According to PET-MAD-S 1.6 (machine-learned potential), the Y_Sc defect (site 3 of 3) in monoclinic scandium indium gallium nitride Sc3InGaN5 (Cm, #8) (1 in 9) has a substitution energy of 0.83 eV.
According to PBEsol, the As_Ge defect in antifluorite Mg2Ge (1 in 8) has a substitution energy of -0.47 eV.
At the PBE+D3(BJ) level, the Zr_Hf defect in trigonal hafnium selenide HfSe2 (P-3m1, #164) (under -1.5% of biaxial strain in the (0001) plane, 1 in 9) shows a substitution energy of 0.00 eV.
According to rVV10, the Ti_Sc defect in trigonal scandium vanadium bromide ScVBr6 (P-31m, #162) (1 in 6) has a substitution energy of 1.48 eV.
According to optB86b-vdW, the P_Ge defect in diamond-cubic Ge (Fd-3m, #227) (1 in 32) (remark: doubtful: it includes the strain energy of another functional's geometry) has a substitution energy of 0.54 eV.
At the PET-OMAD-S (machine-learned potential) level, Ge substituting for Al in NiAl2 (P-3m1) (1 in 18) shows a substitution energy of 0.32 eV.
According to MS2, the Cl_Se defect (site 2 of 4) in orthorhombic niobium tungsten molybdenum selenide Nb2WMoSe8 (Pmm2, #25) (1 in 16) (remark: doubtful: it includes the strain energy of another functional's geometry) has a substitution energy of -1.02 eV.
At the RPBE level, the Ti_Sc defect in thortveitite (Sc2Si2O7) (1 in 10) (remark: doubtful: it includes the strain energy of another functional's geometry) shows a substitution energy of 2.36 eV.
According to PBEsol, a vanadium dopant on a germanium site in tetragonal GeSi2N4 (I-42d, #122) (1 in 4) (remark: doubtful: it includes the strain energy of another functional's geometry) has a substitution energy of -0.38 eV.
According to MACE-MPA-0 (machine-learned potential), the C_P defect (next to 3 Ba and 6 Li) in trigonal lithium barium phosphide LiBaP (P31m, #157) (1 in 9) has a substitution energy of 4.22 eV.
According to r2SCAN, the As_Si defect in tetragonal tantalum silicide Ta2Si (I4/mcm, #140) (1 in 8) has a substitution energy of 0.91 eV.
At the r2SCAN level, Al substituting for Rh in RhO2 (P42/mnm) (1 in 8) shows a substitution energy of -5.20 eV.
According to PW91, Sr substituting for Ba in Ba2HfZrO6 (P4/mmm) (1 in 6) (remark: doubtful: it includes the strain energy of another functional's geometry) has a substitution energy of 0.21 eV.
At the PBE level, the Bi_Si defect (site 1 of 2) in 4H-SiC (1 in 16) (remark: doubtful: it includes the strain energy of another functional's geometry) shows a substitution energy of 6.69 eV.
At the PBE level, the Sn_Sc defect in tetragonal yttrium scandium indium nitride YSc2InN4 (I4/mmm, #139) (1 in 8) shows a substitution energy of 5.09 eV.
At the SevenNet-l3i5+D3(BJ) (machine-learned potential) level, the N_O defect (next to 2 Ga) in rhombohedral indium gallium oxide InGaO3 (R32, #155) (1 in 24) shows a substitution energy of 4.42 eV.
According to MACE-MPA-0 (machine-learned potential), Zn substituting for Ga (site 1 of 2) in Ga2AlP3 (P3m1) (1 in 8) has a substitution energy of 0.17 eV.
At the MACE-MPA-0+D3(BJ) (machine-learned potential) level, the S_N defect (next to 1 Ga and 3 In) in hexagonal indium gallium nitride In2GaN3 (P63mc, #186) (1 in 18) shows a substitution energy of 0.50 eV.
At the vdW-DF-cx level, Hf substituting for Sn in SnMoS4 (P-6m2) (under -2% of biaxial strain in the (0001) plane, 1 in 4) (remark: doubtful: it includes the strain energy of another functional's geometry) shows a substitution energy of -4.20 eV.
According to PBE, the Zr_Hf defect (3-fold site) in rhombohedral hafnium carbide Hf8C5 (R-3m, #166) (1 in 16) has a substitution energy of 0.02 eV.
At the PBE level, the S_N defect in CuAu-ordered GaAlN2 (1 in 16) (remark: doubtful) shows a substitution energy of 2.57 eV.
At the r2SCAN level, the Mg_Al defect (6-fold site) in monoclinic scandium yttrium aluminum nitride Sc3YAl2N6 (C2, #5) (1 in 6) shows a substitution energy of 1.47 eV.
At the r2SCAN+rVV10 level, the P_Se defect in hexagonal MoSSe (P-6m2, #187) (under +2% of biaxial strain in the (0001) plane, 1 in 8) (remark: doubtful: it includes the strain energy of another functional's geometry) shows a substitution energy of 1.40 eV.
According to PBE+D3(BJ), P substituting for S in Zr2Pt3S2Se8 (P-3m1) (1 in 6) has a substitution energy of 1.84 eV.